Calculated properties

| Compound | Case | Theory | r(F–Hf) of the bond to the substrate prior to the kick [Å] | pre-kick Bader charge of the kicked F [e] | pre-recoil average Bader net charge of the hafnium atoms bonded to it [e] |
|---|---|---|---|---|---|
| reconstruction of clean monoclinic HfO2(001) in which 2 F were then put in place of O at 5.7 per nm² | recoil ejection of F from the surface, outermost F atom with 1 F-Hf bond to the surface, recoil along the outward surface normal, 1.06 nm² cell, 0 K | r2SCAN meta-GGA | 1.89 | -0.67 | 2.74 |